According to r²SCAN, tetragonal Ir4 Ni1 Rh1 [P4/mmm] has a shear modulus G of 195 GPa, an E of 489 GPa, a transverse contraction ratio of 0.25, a volumetric mass density of 19 g/cc, an inverse volume compressibility of 331 GPa and a universal anisotropy factor A<sub>U</sub> of 0.25.